First-principles data

According to TM, a slab model of the (10-11) surface of Au3 Ba4 (approximately 9 Å thick) has a work function Φ of 2.5 eV. At the MACE-MPA-0 (machine-learned potential) level, Ag1 Au2 Cd1 Mg2 Y3 in Amm2 shows a shear modulus (VRH average) of 24.06 GPa, an E$_{Hill}$ of 64.31 GPa, a Γ-point frequency of the computational cell's topmost phonon branch of 230.7 cm-1, an energy of mixing ΔE$_{mix}$ (reference states: Mg$_3$Y$_3$Au$_2$Ag and Cd$_3$Y$_3$Au$_2$Ag, both in space group P-62m) of -8.391 meV/atom, a Poisson's ratio (Voigt–Reuss–Hill average) of 0.337 and an aggregate compressional wave velocity V$_P$ of 3.644 km/s. According to DFT-LDA, magnesium replacing copper (site 2 of 2) in famatinite Cu$_3$SbS$_4$ in I-42m (1 of 12 replaced) has a density of states N(E) averaged over approximately E$_F$ ± 0.4 eV of 0.318 states/eV per atom. According to r²SCAN, a neutral titanium-on-tantalum antisite (site 2 of 2) in C4 Nb1 Ta2 Ti1 in R3m (32-atom supercell, referenced to the pure elements) has a formation enthalpy of -1.0 eV.